Computed values

[r2SCAN+rVV10] amorphous InGaZnO4, reaction In-O + H2S → In-SH + H-O of one molecule with one In-O bond, at one 2.12 Å bond picked as typical, with the attacked In bonded to 5 O, and the leaving O to 4 In at angles of 90°, 99° and 117° to the bond, at the transition state (remark: a learned potential made the glass; other bonds change too; the attacked bond doesn't fully break): imaginary wavenumber with the rest of the glass held still = 689 cm-1, distance from the attacked In to the leaving O = 2.24 Å, distance from the attacked In to the molecule's S = 2.95 Å, distance from the molecule's S to the transferred H = 1.55 Å, distance from the leaving O to the transferred H = 1.34 Å
[DFT-LDA] polar orthorhombic (Pca21) Hf0.5Zr0.5O2 with Al on 6.25% of the cation sites and P on 6.25% of the cation sites, stress-free, one quasi-random Hf14Zr14Al2P2O64 cell, single domain, axis 1 the long one and 3 along the polarization as counted from fluorite (remark: not checked against measurements): elastic constant C44 = 78 GPa, elastic constant C55 = 76 GPa, elastic constant C66 = 92 GPa